Simulation summary

## cubic Sc2O3, complex formed by a scandium monovacancy and substitutional nitrogen on the oxygen site, charge +4, C1 symmetry, local vibrational mode: the 2nd highest of 5 found about its light atoms
DFT (r2SCAN) results
share of the mode's kinetic energy (on the defect's N): 0.68
share of the mode's kinetic energy (on an O 1.25 Å from the defect's N): 0.17
share of the mode's kinetic energy (on an O 1.23 Å from the defect's N): 0.08
share of the mode's kinetic energy (on an O 1.28 Å from the defect's N): 0.07
angle of the motion from a ⟨110⟩ direction (for the defect's N): 22 degrees

## wurtzite ZnO [P63mc, hexagonal], complex formed by substitutional silicon on the zinc site and substitutional silver on the zinc site, charge +1, C1 symmetry, local vibrational mode: the highest of 5, mainly a stretch of O-Si
DFT (r2SCAN) results
share of the mode's kinetic energy (on an O 1.63 Å from the defect's Si): 0.55
share of the mode's kinetic energy (on the defect's Si): 0.41
angle of the motion from the c axis (for the defect's Si): 67 degrees

## A-La2O3, complex formed by substitutional hafnium on the lanthanum site and substitutional aluminum on the lanthanum site, charge -1, C1 symmetry, local vibrational mode: the 2nd highest of 4 found about its light atoms
DFT (r2SCAN) results
share of the mode's kinetic energy (on the defect's Al): 0.44
share of the mode's kinetic energy (on an O 1.79 Å from the defect's Al): 0.30
share of the mode's kinetic energy (on an O 1.78 Å from the defect's Al): 0.21
angle of the motion from the c axis (for the defect's Al): 88 degrees

## wurtzite GaN, complex formed by a nitrogen monovacancy and substitutional sulfur on the nitrogen site, charge 0, Cs symmetry, local vibrational mode: the 3rd highest of 3, in a phonon gap
DFT (r2SCAN) results
remark: the structure may be metastable in r2SCAN
share of the mode's kinetic energy (on the defect's S): 0.59
share of the mode's kinetic energy (on a Ga 2.28 Å from the defect's S, the higher in share of 2 such): 0.08
share of the mode's kinetic energy (on a Ga 2.28 Å from the defect's S, the lower in share of 2 such): 0.07
share of the mode's kinetic energy (on a Ga 2.38 Å from the defect's S): 0.04
angle of the motion from the c axis (for the defect's S): 18 degrees

## ZnTe [F-43m, cubic], complex formed by substitutional aluminum on the zinc site and substitutional aluminum on the zinc site, charge 0, Cs symmetry, local vibrational mode: the 5th highest of 5, shared by the defect's Al and Al
DFT (r2SCAN) results
share of the mode's kinetic energy (on the other of the defect's two Al): 0.48
share of the mode's kinetic energy (on one of the defect's two Al): 0.20
share of the mode's kinetic energy (on a Te 2.73 Å from the defect's Al): 0.08
share of the mode's kinetic energy (on a Te 2.66 Å from the defect's Al, the higher in share of 2 such): 0.02
share of the mode's kinetic energy (on a Te 2.66 Å from the defect's Al, the lower in share of 2 such): 0.02
angle of the motion from a ⟨100⟩ direction (for the other of the defect's two Al): 6 degrees

## zinc-blende InP [F-43m], Be on In's site next to Si on In's site, charge 0, Cs symmetry, local vibrational mode: the 11th highest of 12 found about its light atoms, in a phonon gap
DFT (r2SCAN) results
remark: further local modes may be missing; the cell may be too small
share of the mode's kinetic energy (on the defect's Si): 0.28
share of the mode's kinetic energy (on a P 2.32 Å from the defect's Si, the higher in share of 2 such): 0.22
share of the mode's kinetic energy (on a P 2.34 Å from the defect's Si): 0.12
share of the mode's kinetic energy (on a P 2.33 Å from the defect's Si): 0.05
share of the mode's kinetic energy (on a P 2.32 Å from the defect's Si, the lower in share of 2 such): 0.04
angle of the motion from a ⟨110⟩ direction (for the defect's Si): 26 degrees

## wurtzite AlN [P63mc, hexagonal], interstitial nitrogen, charge 0, Cs symmetry, local vibrational mode: the only one, mainly a stretch of N-N
DFT (r2SCAN) results
share of the mode's kinetic energy (on an N 1.38 Å from the defect's N): 0.54
share of the mode's kinetic energy (on the defect's N): 0.45
angle of the motion from the c axis (for the defect's N): 39 degrees

## ZB GaAs, complex formed by substitutional zinc on the gallium site and substitutional nitrogen on the arsenic site, charge -1, C3v symmetry, local vibrational mode: the highest of 2, 2-fold degenerate
DFT (r2SCAN) results
share of the mode's kinetic energy (on the defect's N): 0.94

## 4H-SiC, complex formed by oxygen at an interstitial site and substitutional gallium on the silicon site, 4H polytype, charge 0, Cs symmetry, local vibrational mode: the highest of 2, mainly a stretch of C-O
DFT (r2SCAN) results
share of the mode's kinetic energy (on a C 1.36 Å from the defect's O): 0.53
share of the mode's kinetic energy (on the defect's O): 0.45
angle of the motion from the c axis (for the defect's O): 32 degrees

## HfO2 [Pca21, orthorhombic], complex formed by substitutional titanium on the hafnium site and substitutional nitrogen on the oxygen site, charge +1, at a 3-fold site of O, C1 symmetry, local vibrational mode: the only one, mainly a stretch of O-N
DFT (r2SCAN) results
remark: may lie within the host's longitudinal optical band
share of the mode's kinetic energy (on the defect's N): 0.51
share of the mode's kinetic energy (on an O 1.51 Å from the defect's N): 0.35

## zinc-blende AlAs [F-43m, cubic], complex formed by substitutional silicon on the aluminum site and substitutional carbon on the arsenic site, charge 0, C3v symmetry, local vibrational mode: the 5th highest of 5 found about its light atoms, in a phonon gap
DFT (r2SCAN) results
remark: further local modes may be missing
share of the mode's kinetic energy (on a nearby As, the lower in share of 2 such): 0.05
share of the mode's kinetic energy (on an As 2.46 Å from the defect's Si, the highest in share of 3 such): 0.04
share of the mode's kinetic energy (on an As 2.46 Å from the defect's Si, the 2nd highest in share of 3 such): 0.04
share of the mode's kinetic energy (on an As 2.46 Å from the defect's Si, the 3rd highest in share of 3 such): 0.04
angle of the motion from a ⟨111⟩ direction (for the defect's Si): 1 degrees

## monoclinic ZrO2 [P21/c, monoclinic], complex formed by substitutional strontium on the zirconium site and substitutional nitrogen on the oxygen site, charge -1, at a 3-fold site of O, C1 symmetry, local vibrational mode: the only one, mainly a stretch of O-N
DFT (r2SCAN) results
remark: may lie within the host's longitudinal optical band
share of the mode's kinetic energy (on the defect's N): 0.57
share of the mode's kinetic energy (on an O 1.52 Å from the defect's N): 0.32

## rutile GeO2 [P42/mnm], N on O's site next to a vacancy of O, charge +4, C1 but nearly Cs symmetry, local vibrational mode: the 2nd highest of 2, mainly a stretch of Ge-N
DFT (r2SCAN) results
share of the mode's kinetic energy (on the defect's N): 0.84
share of the mode's kinetic energy (on a Ge 1.79 Å from the defect's N): 0.06
share of the mode's kinetic energy (on an O 1.31 Å from the defect's N): 0.03
angle of the motion from the c axis (for the defect's N): 22 degrees

## cubic In2O3, complex formed by substitutional silicon on the indium site and substitutional silicon on the indium site, charge +2, C1 symmetry, local vibrational mode: the 7th highest of 8 found about its light atoms
DFT (r2SCAN) results
remark: further local modes may be missing
share of the mode's kinetic energy (on an O 1.70 Å from the defect's Si, the higher in share of 2 such): 0.35
share of the mode's kinetic energy (on an O 1.70 Å from the defect's Si, the lower in share of 2 such): 0.24
share of the mode's kinetic energy (on the defect's Si with the shorter distance to its nearest O): 0.18
share of the mode's kinetic energy (on an O 1.69 Å from the defect's Si): 0.05

## alpha-Al2O3 [R-3c, rhombohedral], complex formed by substitutional yttrium on the aluminum site and substitutional carbon on the oxygen site, charge +3, C1 symmetry, local vibrational mode: the highest of 2, mainly a stretch of O-C
DFT (r2SCAN) results
share of the mode's kinetic energy (on the defect's C): 0.68
share of the mode's kinetic energy (on an O 1.41 Å from the defect's C): 0.25
share of the mode's kinetic energy (on an O 1.44 Å from the defect's C): 0.03
angle of the motion from the c axis (for the defect's C): 34 degrees

## sphalerite ZnSe, complex formed by a zinc monovacancy and substitutional nitrogen on the selenium site, charge -2, C3v symmetry, local vibrational mode: the highest of 2, 2-fold degenerate
DFT (r2SCAN) results
share of the mode's kinetic energy (on the defect's N): 0.91
share of the mode's kinetic energy (on a Zn 1.96 Å from the defect's N, the highest in share of 3 such): 0.03
share of the mode's kinetic energy (on a Zn 1.96 Å from the defect's N, the 2nd highest in share of 3 such): 0.03
share of the mode's kinetic energy (on a Zn 1.96 Å from the defect's N, the 3rd highest in share of 3 such): 0.03

## diamond cubic Si, complex formed by carbon at an interstitial site and a substitutional tin atom, charge -1, Cs symmetry, local vibrational mode: the 3rd highest of 4 found about its light atoms, mostly of atoms other than the defect's C
DFT (r2SCAN) results
remark: the defect has a further local mode, which wasn't calculated; less sure, as it changed much in a smaller cell
share of the mode's kinetic energy (on a Si 1.76 Å from the defect's C): 0.23
share of the mode's kinetic energy (on a nearby Si, the higher in share of 2 such): 0.14
share of the mode's kinetic energy (on a nearby Si, the lower in share of 2 such): 0.10
share of the mode's kinetic energy (on a Si 1.79 Å from the defect's C, the higher in share of 2 such): 0.04
share of the mode's kinetic energy (on a Si 1.79 Å from the defect's C, the lower in share of 2 such): 0.04

## cubic Y2O3 [Ia-3], Al on Y's site next to a vacancy of O, charge +2, C1 symmetry, local vibrational mode: the 3rd highest of 3
DFT (r2SCAN) results
remark: the structure may be metastable in r2SCAN; may lie within the host's longitudinal optical band
share of the mode's kinetic energy (on the defect's Al): 0.18
share of the mode's kinetic energy (on an O 1.83 Å from the defect's Al, the higher in share of 2 such): 0.10
share of the mode's kinetic energy (on an O 1.86 Å from the defect's Al): 0.08
share of the mode's kinetic energy (on a nearby O): 0.07
share of the mode's kinetic energy (on an O 1.82 Å from the defect's Al): 0.04
share of the mode's kinetic energy (on an O 1.83 Å from the defect's Al, the lower in share of 2 such): 0.04

## rock-salt MgO, complex formed by substitutional scandium on the magnesium site and substitutional boron on the magnesium site, charge 0, C1 symmetry, local vibrational mode: the 2nd highest of 2, an asymmetric O-B-O stretch
DFT (r2SCAN) results
share of the mode's kinetic energy (on the defect's B): 0.50
share of the mode's kinetic energy (on an O 1.50 Å from the defect's B): 0.13
share of the mode's kinetic energy (on an O 1.47 Å from the defect's B): 0.08
share of the mode's kinetic energy (on a Mg 2.50 Å from the defect's B): 0.03
angle of the motion from a ⟨110⟩ direction (for the defect's B): 16 degrees

## 2H-MoS2, complex formed by substitutional nitrogen on the sulfur site and substitutional nitrogen on the sulfur site, 2H polytype, at the measured lattice, charge 0, D3h symmetry, local vibrational mode: the highest of 4, mainly a stretch of N-N
DFT (r2SCAN) results
remark: the structure may be metastable in r2SCAN
share of the mode's kinetic energy (on the other of the defect's two N): 0.48
share of the mode's kinetic energy (on one of the defect's two N): 0.48
angle of the motion from the c axis (for the other of the defect's two N): 1 degrees